Simulation summary

elementary step MoO2Br* + * → MoO2* + Br* on tetragonal MoSi2(112) with Si termination by rev-vdW-DF2 => Mo-Br distance in the transition state (breaking bond) 2.94 Å, magnitude of the transition state's imaginary frequency (rigid slab) 46 cm-1, net Bader charge on the adsorbate in the transition state -1.92 e, zero-point correction to the forward barrier -0.01 eV
dissociation of adsorbed MoBr4 into adsorbed MoBr3 and Br on Mo(321) by rev-vdW-DF2 (remark: it probably has a faster way to split; further bonds break past the saddle) => Mo-Br distance in the transition state (breaking bond) 2.91 Å, magnitude of the transition state's imaginary frequency (rigid slab) 21 cm-1, net Bader charge on the adsorbate in the transition state -1.58 e, zero-point correction to the forward barrier -0.01 eV